Relaxed structures from a DFT study of an O vacancy near the interface of HfO2 on Ge(001)

They can include metastable forms and reference structures, such as a clean host or a free molecule. Learned potentials proposed many of the starting structures, and made any amorphous part.

A periodic cell (Ge88H4Hf37O85, charge +2), relaxed in r2SCAN:
214
Lattice="11.3521 0 0 0 11.3521 0 -0.0988 -0.4446 27.7928" pbc="T T T"
Ge 11.061 8.862 0.402
Ge 0.417 2.503 0.479
Ge 8.194 5.555 0.521
Ge 5.889 7.983 0.493
Ge 2.708 0.088 0.592
Ge 8.736 0.056 0.647
Ge 5.166 3.259 0.671
Ge 3.369 5.04 0.657
Ge 9.847 7.072 1.659
Ge 7.098 9.832 1.709
Ge 4.241 1.402 1.941
Ge 1.512 4.136 1.942
Ge 1.316 9.934 1.928
Ge 10.114 1.443 2.036
Ge 6.978 4.133 2.048
Ge 4.244 6.925 1.957
Ge 11.315 5.64 3.146
Ge 2.786 8.441 3.248
Ge 8.504 8.445 3.236
Ge 5.686 11.239 3.21
Ge 2.814 2.707 3.448
Ge 8.532 2.775 3.359
Ge 5.673 5.623 3.473
Ge 0.023 11.286 3.481
Ge 7.107 1.273 4.696
Ge 9.947 4.251 4.715
Ge 1.382 6.993 4.661
Ge 4.25 9.853 4.681
Ge 4.245 4.152 4.81
Ge 7.117 7.074 4.773
Ge 9.896 9.818 4.75
Ge 1.433 1.333 4.888
Ge 5.7 2.707 6.143
Ge 2.796 5.594 6.133
Ge -0.016 8.389 6.127
Ge -0.019 2.798 6.188
Ge 8.526 5.637 6.17
Ge 5.659 8.458 6.16
Ge 2.877 11.236 6.204
Ge 8.493 11.241 6.157
Ge 4.303 1.316 7.609
Ge 9.902 1.331 7.568
Ge 1.423 4.2 7.603
Ge 7.105 4.156 7.551
Ge 4.22 7.004 7.553
Ge 9.944 7.012 7.619
Ge 1.411 9.794 7.554
Ge 7.096 9.847 7.6
Ge -0.014 -0.124 8.947
Ge 5.711 -0.101 9.03
Ge 2.864 2.761 8.989
Ge 8.517 2.764 9
Ge -0.004 5.581 9.029
Ge 5.643 5.559 8.952
Ge 2.799 8.385 8.998
Ge 8.527 8.445 9.031
Ge 1.402 1.311 10.323
Ge 7.131 1.335 10.434
Ge 9.967 4.134 10.445
Ge 7.07 6.975 10.355
Ge 4.245 9.807 10.364
Ge 4.262 4.171 10.463
Ge 1.374 7.001 10.47
Ge 9.968 9.856 10.484
Ge 2.823 -0.087 11.708
Ge 0.033 2.643 11.839
Ge 8.522 5.605 11.774
Ge 5.622 8.352 11.767
Ge 8.603 -0.003 11.889
Ge 5.712 2.724 11.861
Ge 2.74 5.531 11.869
Ge 0.008 8.424 11.963
Ge 7.081 9.868 13.062
Ge 4.183 1.305 13.179
Ge 7.301 4.037 13.221
Ge 4.168 6.939 13.233
Ge 1.343 4.096 13.317
Ge 9.911 6.937 13.339
Ge 1.514 9.916 13.268
Ge 10.04 1.317 13.466
Ge 5.85 5.588 14.311
Ge 5.516 11.088 14.435
Ge 8.196 8.287 14.51
Ge 10.843 5.053 14.562
Ge 3.188 8.736 14.587
Ge 2.666 2.507 14.687
Ge 9.152 3.245 14.731
O 6.754 7.159 14.725
Ge 0.34 0.048 14.855
O 4.5 9.834 15.248
H 6.262 0.465 15.584
O 1.532 1.292 15.551
O 5.743 5.16 16.045
H -0.055 5.36 15.974
O 3.488 2.856 16.197
O 2.522 8.613 16.215
O 8.049 8.719 16.24
O 2.934 5.659 16.311
O 11.174 10.664 16.346
O 8.804 2.935 16.477
O 8.397 5.832 16.703
Hf 6.598 7.035 16.844
O -0.02 7.861 17.066
O 3.927 0.291 17.311
O 4.832 7.762 17.291
Hf 1.848 6.927 17.394
O 5.746 2.905 17.509
Hf 4.001 4.489 17.527
O 7.896 0.526 17.552
Hf 7.454 4.082 17.574
Hf 4.034 9.517 17.618
Hf 2.316 1.538 17.728
Hf 5.914 0.913 17.802
O 6.022 10.135 17.827
O 0.271 5.658 17.922
O 2.152 3.454 18.145
Hf 0.051 9.628 18.087
Hf 8.068 9.808 18.093
Hf 9.798 6.657 18.183
O 0.489 1.107 18.441
O 5.856 5.502 18.4
Hf 9.608 1.59 18.481
O 7.54 7.691 18.517
O 2.057 8.663 18.641
O 9.782 8.597 18.804
O 9.769 10.902 18.772
O 2.837 5.806 18.87
O 10.44 3.455 18.983
O 8.316 5.261 19.008
O 8.029 2.754 19.107
Hf 0.809 4.34 19.358
O 4.051 9.877 19.623
O 5.642 0.845 19.747
O 2.814 1.145 19.697
O 4.196 3.758 19.823
Hf 6.752 6.431 19.96
O 0.601 10.21 20.006
O 7.653 10.175 20.043
O 10.277 6.122 20.165
Hf 9.038 4.044 20.523
O 5.947 8.149 20.547
O 10.07 1.345 20.562
Hf 0.943 0.851 20.655
Hf 4.424 2.072 20.848
O 1.212 2.866 20.811
Hf 3.407 5.442 20.832
Hf 2.452 9.165 20.756
Hf 5.756 10.239 20.759
O 1.258 5.477 21.029
Hf 9.463 10.461 20.966
O 3.323 7.387 21.281
O 7.82 5.455 21.377
O 5.336 5.783 21.494
O 10.469 3.93 21.923
O 9.496 8.632 21.873
Hf 11.008 6.757 21.955
O 2.009 10.877 21.962
O 8.065 3.037 22.102
O 0.892 8.354 22.102
O 4.127 9.551 22.1
O 5.417 0.368 22.24
O 10.886 -0.116 22.331
O 8.309 0.17 22.293
O 3.21 1.775 22.43
O 5.349 3.133 22.407
Hf 5.126 7.755 22.427
O 3.045 4.399 22.509
Hf 1.036 3.881 22.641
O 6.7 9.293 22.677
Hf 9.672 1.868 22.76
Hf 6.726 4.509 22.812
Hf 3.63 -0.08 23.334
O 0.354 2.058 23.405
O 9.558 6.479 23.351
O 6.776 6.758 23.373
Hf 0.577 9.904 23.447
O 0.654 5.721 23.524
Hf 8.372 8.228 23.617
Hf 6.803 -0.12 23.799
Hf 3.892 3.204 23.926
O 4.591 7.496 24.344
O 2.413 9.912 24.311
O 9.573 3.396 24.437
O 10.315 9.087 24.414
O 9.152 0.962 24.558
O 4.996 4.753 24.578
O 5.013 10.474 24.62
O 6.639 1.714 24.745
O 1.91 3.691 24.652
O 7.43 4.565 24.746
O 3.134 1.401 24.887
O 7.946 9.885 24.87
O 0.24 -0.096 25.109
Hf 9.407 5.399 25.065
Hf 1.154 1.736 25.263
Hf 6.12 6.343 25.305
O 8.148 7.021 25.45
Hf 1.482 5.737 25.451
Hf 8.221 2.494 25.63
Hf 3.664 8.888 25.571
Hf 9.688 10.652 25.587
O 2.173 7.551 25.677
O 11.035 5.732 26.167
O 11.202 2.5 26.638
O 5.242 7.838 26.643
O 8.652 4.139 26.947
O 2.711 4.972 26.859
H 0.253 8.066 26.864
O 8.49 0.619 26.96
H 5.542 2.44 27.043
O 3.382 9.975 27.223
O 1.581 0.909 27.547
O 6.705 6.073 27.58
O 9.84 9.804 27.562

A periodic cell (Ge88H4Hf37O85), relaxed in r2SCAN:
214
Lattice="11.3521 0 0 0 11.3521 0 -0.0988 -0.4446 27.7928" pbc="T T T"
Ge 11.082 8.917 0.383
Ge 0.465 2.542 0.482
Ge 8.219 5.597 0.518
Ge 5.919 8.019 0.487
Ge 2.741 0.119 0.59
Ge 8.759 0.116 0.648
Ge 3.426 5.067 0.632
Ge 5.218 3.299 0.65
Ge 9.884 7.128 1.635
Ge 7.138 9.871 1.703
Ge 4.285 1.444 1.925
Ge 1.578 4.175 1.93
Ge 4.276 6.955 1.949
Ge 1.342 9.97 1.923
Ge 10.154 1.49 2.037
Ge 7.015 4.17 2.047
Ge -0.01 5.663 3.1
Ge 2.811 8.469 3.235
Ge 8.536 8.474 3.228
Ge 5.714 11.268 3.195
Ge 2.852 2.733 3.443
Ge 8.573 2.818 3.356
Ge 0.052 -0.033 3.482
Ge 5.701 5.655 3.474
Ge 1.402 7.014 4.641
Ge 7.145 1.306 4.683
Ge 10.001 4.299 4.701
Ge 4.281 9.882 4.665
Ge 4.275 4.178 4.817
Ge 7.153 7.104 4.773
Ge 9.922 9.846 4.753
Ge 1.466 1.364 4.892
Ge 5.732 2.724 6.14
Ge 2.807 5.614 6.129
Ge 0.002 8.397 6.121
Ge 5.676 8.477 6.149
Ge 8.514 -0.084 6.159
Ge -0.003 2.818 6.182
Ge 8.551 5.647 6.157
Ge 2.899 11.248 6.194
Ge 4.246 7.019 7.547
Ge 1.43 9.81 7.549
Ge 4.324 1.33 7.602
Ge 9.933 1.354 7.576
Ge 1.435 4.213 7.605
Ge 7.138 4.173 7.554
Ge 9.955 7.02 7.617
Ge 7.113 9.862 7.595
Ge -0.016 -0.135 8.941
Ge 5.645 5.55 8.942
Ge 5.723 -0.094 9.029
Ge 2.867 2.76 8.971
Ge 8.53 2.766 9.007
Ge -0.003 5.583 9.037
Ge 2.805 8.385 8.988
Ge 8.528 8.442 9.02
Ge 1.401 1.316 10.314
Ge 7.14 1.338 10.445
Ge 7.08 6.965 10.354
Ge 4.25 9.81 10.359
Ge 9.968 4.138 10.473
Ge 4.268 4.165 10.459
Ge 1.381 7.007 10.471
Ge 9.975 9.852 10.483
Ge 2.808 -0.101 11.695
Ge 2.724 5.505 11.846
Ge 8.506 5.585 11.81
Ge 5.608 8.332 11.752
Ge 8.597 -0.029 11.884
Ge 0.024 2.627 11.854
Ge 5.702 2.716 11.866
Ge -0.011 8.403 11.96
Ge 7.068 9.844 13.058
Ge 4.174 1.281 13.176
Ge 4.154 6.912 13.212
Ge 7.306 3.981 13.27
Ge 1.34 4.095 13.329
Ge 1.508 9.895 13.259
Ge 9.925 6.92 13.37
Ge 10.009 1.303 13.482
Ge 5.826 5.549 14.301
Ge 5.477 11.033 14.425
Ge 8.177 8.259 14.507
Ge 10.827 5.016 14.563
Ge 3.159 8.69 14.584
Ge 2.654 2.483 14.678
O 6.733 7.125 14.738
Ge 0.326 0.026 14.839
Ge 9.152 3.195 14.859
O 4.479 9.778 15.276
H 6.211 0.416 15.589
O 1.515 1.273 15.565
H -0.022 5.387 15.945
O 5.689 5.152 16.055
O 3.473 2.832 16.208
O 2.499 8.569 16.226
O 2.892 5.639 16.322
O 8.014 8.694 16.253
O 11.193 10.638 16.349
O 8.891 2.865 16.671
O 8.363 5.785 16.729
Hf 6.58 7.002 16.84
O 11.284 7.848 17.091
O 3.884 0.255 17.304
O 4.82 7.727 17.334
Hf 1.804 6.905 17.4
O 5.751 2.878 17.509
Hf 3.983 4.48 17.514
O 7.841 0.506 17.554
Hf 7.45 4.052 17.617
Hf 4 9.477 17.61
Hf 2.288 1.525 17.699
Hf 5.864 0.881 17.771
O 5.989 10.103 17.863
O 0.233 5.655 17.972
O 2.13 3.44 18.141
Hf 0.023 9.623 18.089
Hf 8.039 9.798 18.091
Hf 9.763 6.662 18.216
O 5.844 5.468 18.421
O 0.469 1.111 18.452
Hf 9.564 1.611 18.459
O 7.539 7.659 18.523
O 2.016 8.655 18.651
O 9.741 10.917 18.74
O 9.754 8.61 18.835
O 2.817 5.798 18.872
O 10.424 3.451 19.038
O 8.303 5.243 19.038
O 8.003 2.741 19.182
Hf 0.804 4.315 19.366
O 4.017 9.863 19.62
O 5.611 0.831 19.726
O 2.796 1.14 19.685
O 4.172 3.755 19.817
Hf 6.735 6.415 19.966
O 0.538 10.199 20.027
O 7.65 10.168 20.051
O 10.233 6.155 20.2
O 5.931 8.141 20.539
Hf 0.927 0.852 20.637
O 10.075 1.328 20.577
Hf 9.024 4.037 20.558
Hf 5.739 10.23 20.733
Hf 4.408 2.065 20.827
O 1.21 2.859 20.833
Hf 3.392 5.444 20.829
Hf 2.431 9.16 20.759
Hf 9.477 10.459 20.943
O 1.239 5.474 21.028
O 3.307 7.387 21.285
O 7.795 5.446 21.398
O 5.317 5.784 21.503
O 10.463 3.918 21.946
O 9.503 8.636 21.884
O 2.001 10.877 21.95
Hf 10.998 6.768 21.968
O 8.063 3.031 22.141
O 0.891 8.358 22.124
O 4.118 9.549 22.095
O 5.416 0.362 22.218
O 8.311 0.162 22.285
O 10.878 -0.115 22.352
O 3.211 1.771 22.425
O 5.342 3.128 22.382
Hf 5.122 7.757 22.43
O 3.037 4.394 22.502
Hf 1.03 3.882 22.656
O 6.694 9.288 22.671
Hf 9.683 1.859 22.762
Hf 6.707 4.503 22.832
Hf 3.63 -0.079 23.321
O 0.355 2.063 23.429
O 9.555 6.482 23.363
O 6.774 6.764 23.378
O 0.656 5.725 23.531
Hf 0.57 9.913 23.459
Hf 8.368 8.236 23.618
Hf 6.812 -0.106 23.773
Hf 3.897 3.198 23.913
O 4.584 7.493 24.343
O 2.41 9.937 24.315
O 10.31 9.098 24.424
O 9.123 0.977 24.549
O 9.582 3.409 24.459
O 5.015 4.755 24.534
O 5.014 10.475 24.605
O 6.621 1.73 24.719
O 1.927 3.696 24.656
O 7.429 4.569 24.763
O 3.155 1.407 24.88
O 7.937 9.898 24.864
O 0.229 -0.08 25.117
Hf 9.416 5.401 25.087
Hf 1.174 1.738 25.282
Hf 6.126 6.352 25.311
O 8.147 7.033 25.449
Hf 1.498 5.756 25.451
Hf 8.2 2.517 25.625
Hf 3.677 8.908 25.567
Hf 9.676 10.675 25.583
O 2.174 7.575 25.655
O 11.052 5.754 26.171
O 11.252 2.549 26.64
O 5.259 7.863 26.631
O 2.769 5.018 26.83
H 0.291 8.14 26.846
O 8.669 4.167 26.941
O 8.493 0.675 26.951
H 5.601 2.483 27.021
O 3.399 9.995 27.212
O 1.61 0.93 27.523
O 9.857 9.867 27.544
O 6.713 6.091 27.563

A periodic cell (Ge88H4Hf37O85, charge +2), relaxed in HSE06:
214
Lattice="11.3521 0 0 0 11.3521 0 -0.0988 -0.4446 27.7928" pbc="T T T"
Ge 11.082 8.814 0.44
Ge 0.374 2.473 0.489
Ge 8.178 5.551 0.52
Ge 5.881 7.976 0.497
Ge 2.684 0.09 0.593
Ge 5.135 3.253 0.676
Ge 3.337 5.029 0.669
Ge 8.78 11.331 0.668
Ge 9.837 7.045 1.682
Ge 7.095 9.808 1.721
Ge 4.224 1.391 1.946
Ge 1.484 4.113 1.945
Ge 1.319 9.925 1.95
Ge 6.963 4.121 2.042
Ge 4.238 6.91 1.96
Ge 10.108 1.406 2.066
Ge 11.304 5.62 3.158
Ge 5.681 11.231 3.208
Ge 2.789 8.43 3.256
Ge 8.496 8.425 3.25
Ge 8.518 2.761 3.356
Ge 2.796 2.69 3.451
Ge 5.665 5.608 3.474
Ge 0.027 11.265 3.51
Ge 7.097 1.263 4.696
Ge 9.937 4.233 4.718
Ge 1.377 6.982 4.661
Ge 4.252 9.842 4.684
Ge 4.233 4.138 4.807
Ge 7.109 7.057 4.781
Ge 9.888 9.8 4.762
Ge 1.431 1.321 4.908
Ge 5.692 2.697 6.142
Ge 2.791 5.586 6.131
Ge -0.018 8.374 6.132
Ge 11.325 2.789 6.194
Ge 8.521 5.622 6.175
Ge 5.656 8.449 6.164
Ge 2.882 11.224 6.212
Ge 8.487 11.234 6.158
Ge 4.303 1.308 7.614
Ge 9.896 1.322 7.57
Ge 7.098 4.146 7.551
Ge 1.419 4.194 7.601
Ge 4.215 6.997 7.551
Ge 9.943 7 7.621
Ge 1.409 9.783 7.555
Ge 7.092 9.841 7.6
Ge -0.015 -0.131 8.943
Ge 5.639 5.555 8.946
Ge 5.711 -0.108 9.034
Ge 2.86 2.757 8.985
Ge 8.513 2.758 9
Ge -0.002 5.574 9.031
Ge 2.798 8.378 9
Ge 8.528 8.444 9.024
Ge 1.401 1.307 10.317
Ge 7.068 6.976 10.34
Ge 7.132 1.329 10.434
Ge 9.968 4.128 10.442
Ge 4.242 9.803 10.367
Ge 4.256 4.17 10.455
Ge 1.376 6.996 10.473
Ge 9.968 9.852 10.478
Ge 2.821 -0.086 11.706
Ge 0.034 2.637 11.835
Ge 5.705 2.724 11.845
Ge 8.525 5.615 11.752
Ge 5.626 8.35 11.762
Ge 8.608 -0.005 11.886
Ge 2.745 5.527 11.872
Ge 0.009 8.424 11.957
Ge 7.082 9.869 13.054
Ge 4.183 1.31 13.172
Ge 7.297 4.047 13.179
Ge 4.179 6.939 13.231
Ge 1.345 4.088 13.313
Ge 9.909 6.943 13.325
Ge 1.508 9.918 13.265
Ge 10.04 1.317 13.464
Ge 5.871 5.594 14.306
Ge 5.521 11.096 14.427
Ge 10.83 5.047 14.536
Ge 8.201 8.294 14.504
Ge 3.195 8.742 14.572
Ge 2.663 2.5 14.69
Ge 9.123 3.254 14.688
O 6.772 7.16 14.711
Ge 0.342 0.049 14.863
O 4.49 9.855 15.224
O 1.534 1.287 15.544
H 6.273 0.475 15.571
O 5.787 5.156 16.032
H 11.284 5.347 15.951
O 3.475 2.846 16.199
O 2.54 8.607 16.194
O 8.058 8.732 16.226
O 2.973 5.647 16.306
O 8.734 2.968 16.411
O 11.201 10.666 16.364
O 8.423 5.859 16.702
Hf 6.616 7.045 16.832
O 0.021 7.842 17.05
O 3.935 0.302 17.325
O 4.853 7.778 17.252
Hf 1.879 6.917 17.378
O 5.743 2.91 17.513
Hf 4.016 4.479 17.529
O 7.927 0.534 17.595
Hf 7.448 4.093 17.565
Hf 4.054 9.523 17.591
Hf 2.319 1.542 17.74
Hf 5.931 0.917 17.823
O 6.038 10.16 17.783
O 0.295 5.643 17.905
Hf 0.063 9.604 18.077
Hf 8.082 9.808 18.102
O 2.183 3.454 18.156
Hf 9.828 6.631 18.15
O 5.861 5.517 18.386
O 0.471 1.179 18.453
Hf 9.622 1.583 18.54
O 7.505 7.728 18.514
O 2.106 8.616 18.617
O 9.78 8.575 18.727
O 2.855 5.794 18.865
O 9.793 10.883 18.851
O 10.428 3.477 18.981
O 8.311 5.293 18.995
O 8.033 2.788 19.097
Hf 0.816 4.328 19.346
O 4.076 9.879 19.6
O 2.818 1.167 19.707
O 5.633 0.856 19.764
O 4.214 3.767 19.854
Hf 6.746 6.458 19.948
O 0.77 10.254 19.899
O 7.622 10.209 20.04
O 10.289 6.114 20.152
Hf 9.037 4.085 20.509
O 10.033 1.383 20.592
O 5.956 8.17 20.571
Hf 0.94 0.849 20.659
Hf 2.481 9.178 20.718
O 1.194 2.869 20.811
Hf 3.406 5.449 20.829
Hf 5.739 10.26 20.777
Hf 4.419 2.083 20.874
O 1.261 5.466 21.015
Hf 9.372 10.529 21.04
O 3.327 7.391 21.281
O 7.815 5.492 21.36
O 5.334 5.798 21.489
O 10.459 3.964 21.936
Hf 11.02 6.739 21.944
O 9.456 8.688 21.875
O 0.873 8.358 22.032
O 2.014 10.876 21.959
O 8.054 3.091 22.087
O 4.131 9.571 22.083
O 10.918 -0.133 22.268
O 5.395 0.389 22.267
O 8.289 0.248 22.364
O 3.188 1.788 22.439
Hf 5.112 7.77 22.423
O 5.34 3.135 22.461
O 3.036 4.413 22.514
Hf 1.029 3.886 22.629
O 6.694 9.336 22.691
Hf 9.642 1.939 22.791
Hf 6.718 4.544 22.797
Hf 3.607 -0.07 23.338
O 9.561 6.505 23.343
O 0.336 2.07 23.397
O 6.76 6.806 23.354
Hf 0.593 9.886 23.401
O 0.671 5.738 23.506
Hf 8.367 8.245 23.612
Hf 6.755 -0.138 23.846
Hf 3.862 3.236 23.937
O 4.587 7.521 24.345
O 2.428 9.857 24.265
O 9.524 3.411 24.44
O 10.341 9.076 24.391
O 9.349 0.964 24.608
O 4.949 4.774 24.616
O 4.989 10.503 24.643
O 1.871 3.694 24.654
O 7.395 4.681 24.701
O 6.801 1.66 24.848
O 3.094 1.408 24.882
O 7.987 9.92 24.863
O 0.315 -0.146 25.09
Hf 9.353 5.423 25.052
Hf 1.115 1.727 25.25
Hf 6.113 6.363 25.289
O 8.138 7.072 25.439
Hf 1.454 5.728 25.455
Hf 3.633 8.87 25.585
Hf 9.755 10.61 25.59
Hf 8.383 2.379 25.744
O 2.163 7.532 25.705
O 11.001 5.721 26.14
O 11.098 2.407 26.646
O 5.225 7.843 26.658
O 8.626 4.146 26.936
O 2.639 4.947 26.885
H 0.3 7.998 26.921
O 8.558 0.555 26.993
H 5.496 2.419 27.05
O 3.338 9.987 27.212
O 1.552 0.912 27.566
O 6.716 6.094 27.586
O 9.876 9.747 27.576

A periodic cell (Ge88H4Hf37O85), relaxed in HSE06:
214
Lattice="11.3521 0 0 0 11.3521 0 -0.0988 -0.4446 27.7928" pbc="T T T"
Ge 11.074 8.891 0.403
Ge 0.454 2.516 0.494
Ge 8.204 5.59 0.523
Ge 5.908 8.011 0.491
Ge 2.727 0.104 0.595
Ge 8.767 0.073 0.648
Ge 3.395 5.058 0.649
Ge 5.181 3.286 0.662
Ge 9.867 7.106 1.653
Ge 7.127 9.854 1.712
Ge 4.264 1.426 1.938
Ge 1.554 4.154 1.946
Ge 1.333 9.956 1.934
Ge 10.145 1.459 2.042
Ge 6.994 4.157 2.043
Ge 4.269 6.941 1.955
Ge 11.331 5.655 3.112
Ge 2.806 8.457 3.236
Ge 8.524 8.46 3.241
Ge 5.708 11.258 3.201
Ge 8.56 2.802 3.338
Ge 0.048 -0.049 3.498
Ge 2.839 2.72 3.457
Ge 5.691 5.641 3.48
Ge 1.398 7.006 4.643
Ge 7.141 1.298 4.679
Ge 9.98 4.279 4.69
Ge 4.271 9.868 4.665
Ge 4.267 4.167 4.823
Ge 7.141 7.09 4.782
Ge 9.915 9.832 4.762
Ge 1.457 1.352 4.908
Ge 5.731 2.715 6.141
Ge 2.801 5.606 6.132
Ge 0 8.388 6.127
Ge 8.509 -0.088 6.159
Ge -0.015 2.815 6.183
Ge 8.549 5.635 6.159
Ge 5.67 8.472 6.154
Ge 2.9 11.239 6.201
Ge 4.242 7.011 7.548
Ge 4.327 1.322 7.602
Ge 9.928 1.347 7.577
Ge 1.425 4.206 7.601
Ge 7.135 4.166 7.555
Ge 9.955 7.007 7.616
Ge 1.427 9.804 7.553
Ge 7.109 9.858 7.593
Ge -0.013 -0.132 8.942
Ge 5.649 5.551 8.941
Ge 5.729 -0.094 9.032
Ge 2.867 2.757 8.957
Ge 8.533 2.765 9.011
Ge -0.002 5.577 9.041
Ge 2.808 8.383 8.991
Ge 8.532 8.442 9.007
Ge 1.406 1.319 10.31
Ge 7.088 6.968 10.343
Ge 7.142 1.337 10.45
Ge 4.263 4.161 10.444
Ge 4.255 9.809 10.357
Ge 9.971 4.134 10.477
Ge 1.383 7.003 10.471
Ge 9.972 9.848 10.476
Ge 2.812 -0.1 11.688
Ge 5.624 8.335 11.744
Ge 2.742 5.509 11.842
Ge 8.506 5.587 11.803
Ge 8.614 -0.021 11.886
Ge 0.032 2.628 11.856
Ge 5.706 2.73 11.855
Ge -0.006 8.411 11.95
Ge 7.078 9.848 13.051
Ge 4.182 1.287 13.16
Ge 4.181 6.912 13.203
Ge 7.329 3.964 13.26
Ge 1.356 4.1 13.321
Ge 1.513 9.894 13.25
Ge 9.929 6.926 13.35
Ge 10.013 1.318 13.488
Ge 5.86 5.549 14.29
Ge 5.485 11.041 14.415
Ge 10.835 5.022 14.542
Ge 8.189 8.266 14.502
Ge 3.175 8.689 14.571
Ge 2.67 2.488 14.67
O 6.764 7.118 14.727
Ge 0.343 0.035 14.832
Ge 9.155 3.199 14.897
O 4.473 9.796 15.253
O 1.53 1.281 15.54
H 6.222 0.421 15.577
H 0.005 5.43 15.909
O 5.705 5.158 16.038
O 3.472 2.829 16.204
O 2.521 8.551 16.207
O 8.03 8.696 16.243
O 2.908 5.633 16.322
O 11.247 10.641 16.349
O 8.912 2.862 16.715
O 8.377 5.784 16.74
Hf 6.596 6.998 16.829
O -0.052 7.838 17.088
O 3.882 0.256 17.308
O 4.844 7.739 17.311
Hf 1.812 6.899 17.391
O 5.761 2.878 17.508
Hf 3.992 4.48 17.51
O 7.844 0.51 17.576
Hf 7.456 4.051 17.634
Hf 4.01 9.475 17.592
Hf 2.286 1.53 17.692
Hf 5.865 0.879 17.779
O 5.994 10.115 17.842
O 0.239 5.653 17.98
O 2.148 3.442 18.137
Hf 0.026 9.614 18.079
Hf 8.043 9.799 18.094
Hf 9.772 6.654 18.21
O 5.853 5.472 18.41
O 0.457 1.163 18.452
Hf 9.564 1.621 18.477
O 7.528 7.671 18.518
O 2.04 8.635 18.63
O 9.75 8.605 18.797
O 9.75 10.915 18.758
O 2.825 5.793 18.868
O 8.3 5.262 19.045
O 10.416 3.469 19.058
O 8.003 2.762 19.202
Hf 0.813 4.301 19.358
O 4.027 9.86 19.605
O 5.598 0.835 19.731
O 2.791 1.153 19.679
O 4.176 3.763 19.827
Hf 6.73 6.427 19.959
O 0.62 10.218 19.973
O 7.635 10.187 20.049
O 10.228 6.166 20.209
Hf 0.92 0.853 20.626
O 10.062 1.334 20.587
Hf 9.022 4.062 20.564
O 5.937 8.151 20.553
Hf 2.441 9.17 20.738
Hf 5.727 10.238 20.736
Hf 4.398 2.072 20.83
O 1.205 2.861 20.837
Hf 3.387 5.451 20.826
O 1.235 5.466 21.02
Hf 9.431 10.504 20.974
O 3.306 7.391 21.287
O 7.779 5.46 21.395
O 5.311 5.796 21.497
O 9.489 8.674 21.89
O 2.001 10.88 21.947
O 10.459 3.92 21.958
Hf 11.005 6.772 21.966
O 8.062 3.059 22.15
O 0.882 8.37 22.093
O 4.119 9.557 22.082
O 5.404 0.365 22.226
O 10.891 -0.107 22.327
O 8.302 0.196 22.316
O 3.207 1.776 22.427
O 5.337 3.129 22.395
Hf 5.115 7.762 22.426
O 3.031 4.398 22.498
Hf 1.026 3.888 22.65
O 6.689 9.303 22.68
Hf 9.678 1.89 22.775
Hf 6.696 4.517 22.832
Hf 3.617 -0.077 23.317
O 0.349 2.078 23.436
O 9.559 6.503 23.362
O 6.766 6.777 23.374
Hf 0.572 9.916 23.438
O 0.664 5.735 23.522
Hf 8.369 8.25 23.615
Hf 6.781 -0.117 23.79
Hf 3.884 3.21 23.906
O 4.59 7.509 24.346
O 2.411 9.917 24.299
O 10.316 9.108 24.416
O 9.568 3.426 24.464
O 5.007 4.763 24.53
O 9.196 0.997 24.578
O 4.998 10.486 24.61
O 1.918 3.704 24.655
O 6.669 1.707 24.755
O 7.42 4.596 24.76
O 3.138 1.415 24.871
O 7.952 9.918 24.858
O 0.253 -0.09 25.109
Hf 9.393 5.416 25.079
Hf 1.161 1.742 25.278
Hf 6.124 6.362 25.304
O 8.135 7.052 25.441
Hf 1.485 5.751 25.456
Hf 8.237 2.497 25.65
Hf 3.662 8.9 25.573
Hf 9.695 10.672 25.585
O 2.175 7.563 25.668
O 11.033 5.755 26.155
O 5.247 7.857 26.642
O 11.235 2.516 26.656
O 8.656 4.17 26.946
O 2.72 5.005 26.858
H 0.291 8.091 26.876
O 8.504 0.64 26.965
H 5.548 2.46 27.032
O 3.383 9.992 27.214
O 1.6 0.918 27.548
O 9.86 9.832 27.547
O 6.721 6.107 27.575
